Calculated properties

compound, symmetry, method, result
MgZn6Mn12O24, "P1, No. 1", r2SCAN+U, formation energy -1.9 eV per atom
LaSi2, C2/m, r²SCAN, intraband plasma frequency 2.39 eV; rms electron group velocity at EF 4.79 ×10⁵ m/s; λ × ρ0 43.2 ×10⁻¹⁶ Ω m²; lowest Drude plasma frequency 2.06 eV; maximum Drude plasma frequency 2.60 eV; best-axis ρλ 37.4 ×10⁻¹⁶ Ω m²